{"compound": "a free-standing (101) film of 8 cation layers cut from polar orthorhombic (Pca21) HfO2", "system": "polar axis c, with 4 H2O taken up on each face and 1 × (H⁺ taken off on the positive face and H⁺ added on the negative face) per 36 Å² cell", "method": "r²SCAN+rVV10", "remark": "not checked against measurements", "change from the bulk in the spacing between cation layers 1 and 2 (counted from the polarization's positive face) [%]": -7.4, "change from the bulk in the spacing between cation layers 2 and 3 (counted from the polarization's positive face) [%]": 3.1, "change from the bulk in the spacing between cation layers 3 and 4 (counted from the polarization's positive face) [%]": -0.3, "change from the bulk in the spacing between cation layers 4 and 5 (counted from the polarization's positive face) [%]": -0.4, "change from the bulk in the spacing between cation layers 5 and 6 (counted from the polarization's positive face) [%]": -0.1, "change from the bulk in the spacing between cation layers 6 and 7 (counted from the polarization's positive face) [%]": 0.6}
{"compound": "gaseous WSF2", "system": "name: difluorosulfidotungsten", "method": "binary-encounter-Bethe (BEB) theory on Hartree-Fock orbitals with an ωB97M-V threshold", "remark": "not checked against measurements; Hartree-Fock's electronic state may differ from DFT's", "total electron-impact ionization cross section at 70 eV [Å²]": 9.60, "total electron-impact ionization cross section at 100 eV [Å²]": 9.51, "total electron-impact ionization cross section at 200 eV [Å²]": 7.86, "total electron-impact ionization cross section at 500 eV [Å²]": 4.82, "total electron-impact ionization cross section at 1000 eV [Å²]": 2.98}
{"compound": "Co (0001), bare", "system": "MoO2Cl2 adsorbed on a full inhibitor layer of butanethiol (bound by BuSH → C4H9S* + ½ H2; 6.1 per nm²), less one molecule per cell,, simulation cell cross-section 1.47 nm²", "method": "optB88-vdW//r²SCAN+rVV10", "remark": "not checked against measurements", "molecular adsorption energy (negative if bound) [eV]": -1.83}
{"compound": "cyclo[CH2CH2CH2CH2CH2CH2CHCH] adsorbed on Rh(111)", "method": "rev-vdW-DF2", "zero-point energy change on adsorption [eV]": -0.01, "net Bader charge on the adsorbate [e]": 0.01, "work function change on adsorption (one adsorbate per 1.01 nm²) [eV]": -1.09, "highest harmonic wavenumber of the adsorbate [cm-1]": 2978}
{"compound": "Ru (0001), bare", "system": "reaction [C5H6O2]H* + Ru(EtCp)2 → [C5H6O2]Ru(EtCp)* + EtCpH (Ru(EtCp)2 = bis(ethylcyclopentadienyl)ruthenium) at a full inhibitor layer of acetylacetone (enol) (bound by Hacac → C5H7O2* + ½ H2; 2.5 per nm²), simulation cell cross-section 1.57 nm²", "method": "r²SCAN+rVV10", "remark": "not checked against measurements", "transition-state energy (relative to the separated reactants) [eV]": 2.02, "activation barrier (from the adsorbed state) [eV]": 2.96, "reaction energy (from the separated reactants to the adsorbed products) [eV]": 0.94, "reaction energy (from the separated reactants to the separated products) [eV]": 2.41}
{"compound": "Si-O bond breaking by HF₂⁻(aq) in SiO₂ modeled as a Si(OH)₃-OSi(OH)₃ cluster", "system": "plus 3 explicit H2O, etchant conc. 1 M, proceeding associatively", "method": "r²SCAN-D4/SMD//B3LYP-D4", "remark": "this method missed its lab check", "Gibbs energy barrier at 25 °C (largest rise from the reactants or any minimum reached first) [kJ/mol]": 45.5, "log10 of the Eyring rate per bond in s⁻¹ (25 °C, 1 mol/L of etchant)": 4.8}
{"compound": "InGaZnO₄ (amorphous)", "system": "In atom (bonded to 5 O; 3.87 Å from the defect) at interstitial H (charge -1; as H on metal; nearest metals Zn at 1.6 Å, Ga at 1.8 Å, Ga at 2.7 Å, In at 3.1 Å and Ga at 3.3 Å)", "method": "LAK on r²SCAN geometries", "remark": "such values missed their lab check, which had only other elements; a learned potential made the glass; usually not the lowest form at this charge", "quadrupole coupling C_Q of ¹¹⁵In [MHz]": -183}
{"compound": "W (110), bare", "system": "inhibitor layer of diethyl sulfide (bound by Et2S → C2H5S* + C2H5*), 0.7 molecules per nm² in a 1.48 nm² surface cell", "method": "r²SCAN+rVV10", "fraction of the surface covered by the molecules' van der Waals spheres": 0.25, "diameter of the widest opening [Å]": 8.2, "mean height of the molecules' top atoms above the surface [Å]": 5.0}
{"compound": "system of two uncharged Kr atoms in free space", "system": "ΔE = E_pair − ΣE_atom, lowest electronic state identified", "method": "scalar-relativistic ωB97M-V", "remark": "the same calculation in r2SCAN missed its lab check on noble gases' repulsion below 80 eV", "interaction energy (3.5 Å apart) [eV]": 0.021, "interaction energy (3.75 Å apart) [eV]": -0.006}
{"compound": "amorphous In-Ga-Zn oxide (In:Ga:Zn = 2:2:1)", "system": "Ga atom (bonded to 5 O; 3.96 Å from the defect) at interstitial H (charge -1; as H on metal; nearest metals In at 1.9 Å, In at 2.0 Å, In at 2.2 Å, Zn at 2.9 Å and Ga at 3.2 Å)", "method": "r2SCAN meta-GGA", "remark": "such values missed their lab check; a learned potential made the glass; usually not the lowest form at this charge", "quadrupole coupling C_Q of ⁷¹Ga [MHz]": 16.6, "field-gradient asymmetry η": 0.07}
{"compound": "α-cristobalite SiO2(101) with 4.9 single silanols per nm²", "system": "etch step (*NH)3SiF + HF(g) → (*NH)2SiF2 + *NH2 (HF breaking the Si-N back bond; NH in place of three of the site's O neighbours), 1.63 nm² cell", "method": "transition-state theory on HSE06-D3(BJ)//r²SCAN+rVV10", "remark": "r2SCAN+rVV10 missed its lab check on barriers", "log10 of the rate of crossing the barrier in s⁻¹ (from the gas at 1 Torr, per free site, 25 °C)": -6.7, "log10 of the rate of crossing the barrier in s⁻¹ (from the gas at 1 Torr, per free site, 250 °C)": -2.9, "log10 of the rate of crossing the barrier in s⁻¹ (from the gas at 1 Torr, per free site, 600 °C)": -0.9, "log10 of the rate constant of crossing the barrier in s⁻¹ (from the adsorbed state, 25 °C)": -6.7, "log10 of the rate constant of crossing the barrier in s⁻¹ (from the adsorbed state, 250 °C)": 1.3, "log10 of the rate constant of crossing the barrier in s⁻¹ (from the adsorbed state, 600 °C)": 5.5}
{"compound": "reaction MoCl5(g) + 2 SiHCl3(g) + 9/2 H2(g) → MoSi2(s) + 11 HCl(g)", "method": "CCSD(T) with measured sublimation enthalpies and rev-vdW-DF2's formation energy of the solid", "reaction enthalpy at 298 K [eV]": 1.79}
{"compound": "the aqueous equilibrium [Ge(OH)6]²⁻ + H2O2 ⇌ [Ge(HO2)(OH)5]²⁻ + H2O", "system": "ligand, in any protonation state: peroxide", "method": "ωB97M-V/SMD//B3LYP-D4 with no outer waters", "remark": "not checked against measurements, and ωB97M-V/SMD's mean absolute error on binding constants is 8.1 log units", "log10 of the equilibrium constant at 25 °C": 3.7, "standard Gibbs energy of reaction at 25 °C [kJ/mol]": -21.1}
{"compound": "amorphous mixed oxide of indium, gallium and zinc in the atomic proportions 1:1:4", "system": "O atom (of a hydroxyl; neighbours Zn at 2.00 Å (which has 4 O), Zn at 2.03 Å (4 O), Zn at 2.08 Å (6 O); H at 1.002 Å; 1.0 Å from the defect) at interstitial H (charge +1; as a hydroxyl; nearest metals Zn at 2.4 Å, Zn at 2.4 Å, Zn at 2.5 Å, Zn at 2.7 Å and Zn at 2.8 Å)", "method": "r²SCAN ΔSCF", "remark": "a learned potential made the glass; without the cell's charged background, about 0.2 eV higher per unit of positive charge", "core-level O 1s binding-energy shift (relative to its element's mean in the defect-free film) [eV]": 0.87}
{"compound": "a-SiO₂/a-InGaZnO₄ stack", "system": "In atom (bonded to 4 O at 1.96 to 2.17 Å; 6.1 Å from the defect's centre; 0.3 Å into the amorphous SiO2 from the interface) at an O vacancy with added N (charge +4; spin moment 1 μB; 0.4 Å into the amorphous SiO2 from the interface) in a stack", "method": "HSE06 hybrid DFT", "remark": "one small model of the interface; includes a wider rearrangement of the stack; atoms move off their sites; the passivant doesn't stay bonded at the defect", "intrinsic-atomic-orbital (IAO) charge of In (ground state) [e]": 1.36}
{"compound": "rearranged, fluorinated (1̄11) surface of monoclinic ZrO₂ with fluorine on it, after exchange of 3.0 oxygen atoms per square nanometer for 2 F each", "system": "removal of one surface atom as ZrF4(g), 1.33 nm^2 surface supercell", "method": "rev-vdW-DF2//r²SCAN+rVV10", "remark": "not checked against measurements; a rebuilt layer, which a real surface needn't reach; an upper bound", "removal energy (at the easiest site found, with any ligands taken from the surface) [eV]": 1.87}
{"compound": "wet-etch step in which aqueous H₂O₂ breaks the Mo-O bond of the MoO₃ cluster model MoO₂(OH)-OMoO₂OH while keeping its own O-O bond", "system": "extra explicit waters: 3, etchant: 1 M, path: new group binds to the metal first", "method": "r²SCAN-D4/SMD//B3LYP-D4", "remark": "this method missed its lab check; no saddle was found, so a constrained structure stands in for it; includes the metal's uptake of water; the metal may hold too few waters; forms with a further bridge, which can be much lower, were left out", "Gibbs energy of the first transition state relative to the separated reactants (Mo-O forms, 25 °C) [kJ/mol]": 15.1}
{"compound": "an adlayer of NO on Si-terminated ZrSi2(021) (axes c < a < b)", "system": "0.92 nm² cell", "method": "r²SCAN+rVV10//rev-vdW-DF2", "remark": "not checked against measurements; the surface itself rearranges; at best metastable in rev-vdW-DF2", "mean adsorption energy per adsorbate (negative if bound) (2.2 per nm²) [eV]": -2.79, "mean adsorption energy per adsorbate (negative if bound) (7.6 per nm²) [eV]": -2.57, "mean adsorption energy per adsorbate (negative if bound) (10.9 per nm²) [eV]": -2.36}
{"compound": "Si dangling bond backed by two C and one N near the nitrided SiO2/4H-SiC(11-20) interface", "system": "0.6 Å into the 4H-SiC from interface 1, total charge +1, reaction: among the atoms of Si-H, a step that forms C-H", "method": "HSE06 hybrid DFT", "remark": "one path at one site in one model; a more direct path may be much lower; this method missed its lab check", "energy of the transition state relative to the neutral passivated site alone and a hole at the valence edge of 4H-SiC [eV]": 2.15}
{"compound": "silicon-I", "system": "Sb_Si-v_Si associate, M_tot = 0 μ_B at q = +1, M_tot = 1 μ_B at q = 0", "method": "DD-r²SCAN", "remark": "the spin is unsure; such values missed their lab check", "vertical emission energy if radiative (electron capture at charge +1) [eV]": 0.88, "vertical photoionization energy (electron release from charge 0) [eV]": 1.09, "vertical emission energy if radiative (hole capture at charge 0) [eV]": 0.06, "vertical photoionization energy (hole release from charge +1) [eV]": 0.27}
{"compound": "isolated system of one neutral copper atom and one neutral rhodium atom", "system": "ΔE = E_pair − ΣE_atom, lowest electronic state identified", "method": "scalar-relativistic r²SCAN", "remark": "not checked against measurements", "interaction energy (1.3 Å apart) [eV]": 28.78, "interaction energy (1.4 Å apart) [eV]": 17.18, "interaction energy (1.5 Å apart) [eV]": 9.935, "interaction energy (1.6 Å apart) [eV]": 5.397, "interaction energy (1.8 Å apart) [eV]": 0.334, "interaction energy (2 Å apart) [eV]": -1.643}
{"compound": "amorphous Al₂O₃ with 7.2 OH per 100 Å² of surface", "system": "reaction [C5H7O2]* + Mo(NMe2)4 → NMe2* + [C5H7O2]Mo(NMe2)3* (Mo(NMe2)4 = tetrakis(dimethylamido)molybdenum) at a full inhibitor layer of acetylacetone (enol) (bound by Hacac + OH* → C5H7O2* + H2O; 3.6 per nm²), 10 Pa gas pressure, 1.11 nm² cell", "method": "transition-state theory on r²SCAN+rVV10", "remark": "not checked against measurements; a higher saddle may lie on the way; from a constrained structure, not a true saddle; one patch of a glass that a learned potential made; the slab has a lower form; with estimated vibrations", "log10 of the prefactor of the reaction from the adsorbed state in s⁻¹ (250 °C)": 9.4, "log10 of the rate constant of the reaction from the adsorbed state in s⁻¹ (250 °C)": -11.5}
{"compound": "P at the Σ11 (332)[1-10] symmetric tilt grain boundary in bcc Mo", "system": "interstitial, 1.07 solute atoms per nm²", "method": "LAK + Landauer transport", "remark": "the same calculation in r2SCAN missed its lab check on pure metals' clean boundaries; may not be converged", "specific resistance added to the clean boundary's [fΩ m²]": 0.030, "specific resistance [fΩ m²]": 0.987, "mean electron reflection probability [%]": 53.3, "Landauer conductance per area [×10¹⁵ S/m²]": 0.5401}
{"compound": "electron-induced loss of a singly charged bromine cation from gas-phase WBr₅ leaving neutral WBr₄ and 2 free electrons", "method": "B2GP-PLYP-D3(BJ)//ωB97X-D3(BJ)", "remark": "not checked against measurements", "thermochemical threshold energy at 0 K [eV]": 13.95}
{"compound": "gas-phase ion-pair formation e⁻ + AlMe2(NEtMe) → AlMe(NEtMe)⁺ + CH3⁻ + e⁻", "method": "CCSD(T)//ωB97X-D3(BJ)", "remark": "not checked against measurements", "thermochemical threshold energy at 0 K [eV]": 9.44}
{"compound": "GaN (wurtzite), Sc content 50% of cation sites", "system": "(0001) film, ε_xx = ε_yy = 0%, single SQS cell (Ga₂₄Sc₂₄N₄₈)", "method": "DFT-LDA", "remark": "the same calculation in r2SCAN+rVV10 missed its lab check", "optical permittivity perpendicular to c": 6.38, "optical permittivity along c": 6.68}
{"compound": "gas-phase reaction ZrCp2Cl2 + H2O → ZrCpCl2(OH) + CpH", "method": "r²SCAN-D4//PBE0-D3(BJ)", "remark": "not checked against measurements; the barrier from the reactants' complex may be much higher", "activation enthalpy at 298 K (one step, from separated reactants) [kJ/mol]": 69.6}
{"compound": "the gas-phase dissociative electron attachment e⁻ + HfOCl2 → HfOCl + Cl⁻", "method": "B2GP-PLYP-D3(BJ)//ωB97X-D3(BJ)", "remark": "not checked against measurements", "thermochemical threshold energy at 0 K [eV]": 1.43}
{"compound": "gaseous NiS⁻", "system": "doublet, anion of: nickel monosulfide", "method": "ωB97X-D3(BJ)", "remark": "a ground state's spin is unsure", "zero-point energy [eV]": 0.029, "harmonic wavenumber [cm-1]": 460}
{"compound": "H atom elimination from PHCl upon gas-phase electron capture to leave the PCl⁻ anion", "method": "r²SCAN-D4//ωB97X-D3(BJ)", "remark": "not checked against measurements", "thermochemical threshold energy at 0 K [eV]": 1.93}
{"compound": "a Si dangling bond (backed by two O and one Ge) near the interface of SiO2 on Ge(001)", "system": "1.1 Å into the amorphous SiO2 from interface 2, total charge 0, reaction: Si• + H2O → Si-OH + H", "method": "RPBE", "remark": "one path at one site in one model; the released atom ends up bonded, not free; more than one step, with one saddle converged; not checked against measurements", "reverse barrier [eV]": 0.82}
{"compound": "zinc-blende indium(III) phosphide", "space_group": "F4̄3m, no. 216", "system": "B_P defect", "method": "r²SCAN+rVV10 with HSE06 band edges", "remark": "such peaks were too low in GaN", "emission peak if radiative (electron capture at charge -1) [eV]": 0.58}